{"formula": "trigonal ZrMoSe₃Te", "sg": "P3m1, No. 156", "case": "external pressure of 4 GPa", "xc": "sX-LDA", "density of states within about 0.2 eV of the Fermi energy [states/eV per atom]": 0.339}
{"formula": "tetragonal In₃Al₂As₅", "sg": "I4̄m2, No. 119", "xc": "HSE", "theoretical band gap [eV]": 1.15}
{"formula": "rhombohedral Ca₂AgO₆I", "sg": "R3, No. 146", "xc": "MACE-MPA-0+D3(BJ) (machine-learned potential)", "remark": "without LO-TO splitting", "highest phonon wavenumber at q = 0 (without LO–TO splitting) [cm⁻¹]": 641}
{"formula": "Zn6HfO8", "sg": "Fm-3m", "xc": "optPBE-vdW", "directional harmonic mean hole mass ⟨1/m_h*⟩⁻¹ [m_e]": 0.925, "Hill-averaged shear modulus G_H [GPa]": 49.08, "Young's modulus (Voigt–Reuss–Hill average) [GPa]": 131.1, "elastic stiffness coefficient c11 [GPa]": 174.9, "elastic stiffness coefficient c12 [GPa]": 112.1}